ordered NbMo0.5W0.5S2Se2 (Pm) | SCAN (remark: doubtful: it includes the strain energy of another functional's geometry) | energy of mixing from NbWS2Se2 and NbMoS2Se2 in the Pm structure: 2.969 meV/atom